## C12O12Ru4S4 (I-43m), at 3 GPa
rVV10 results
lowest optical-branch frequency at the BZ center (negative for an imaginary mode): 79.76 1/cm

## Sc₂In₃YN₆ (P3m1)
r2SCAN results
polycrystalline shear modulus in the Voigt-Reuss-Hill approximation: 111.7 GPa
Hill Young's modulus E_H: 280.1 GPa
elastic stiffness coefficient c11: 368.8 GPa
elastic stiffness coefficient c12: 113.0 GPa
elastic stiffness coefficient c13: 95.97 GPa

## Mg₄InSe₅ (I4/mmm)
MS0 results
average DOS within approximately ±0.2 eV of the Fermi level: 0.058 states/eV per atom

## ordered Cd₀.₇₅Mg₀.₂₅S₀.₅Te₀.₅ (Pmm2), biaxially strained by +1.6% in the (100) plane, cell otherwise fixed
BLYP+D3 results
m_e*: 0.11 mₑ